According to HSE06@PBE, the (100) facet of monoclinic ordered Ge0.5Si0.5O2 (C2/m) (13.1 Å thick layer) has a calculated smallest direct gap of 2.276 eV.